Calculated properties

Ni8N (Fm-3m), (111) face, thickness t = 16.4 Å
functional: MACE-MPA-0 (machine-learned potential)
surface energy: 2.41 J/m²